Simulation summary

* cubic MgNi3O4 in Pm-3m, temperature: 300: Boltzmann equation in the hybrid HSE06 (remark: without scattering by spins) ratio of the best direction's lattice thermal conductivity to the worst's at 300 K by the Boltzmann equation in HSE06 1.00